DFT results

## PdNiGeSi [Pmm2], at 1.5 GPa
PBE results
calculated band gap: 0.00 eV

## CaMg2Bi2 [P-3m1, No. 164]
PBE+D3(BJ) results
calculated band gap: 0.68 eV

## SrTiO3 [Amm2, No. 38], +3% uniaxial strain along [001], other dimensions held
GW (G₀W₀@LDA) results
calculated band gap: 3.99 eV
lab value: unstrained SrTiO3 (cubic perovskite, Pm-3m): band gap = 3.3 eV (indirect, approximate)

## SiGe [Cm, No. 8]
GFN1-xTB (tight binding) results
calculated band gap: 0.24 eV
lab value: Si0.5Ge0.5 (alloy, amorphous): optical gap = 1.45 eV (film, hydrogenated a-Si,Ge:H, about 50 at.% Ge, glow discharge, Tauc plot)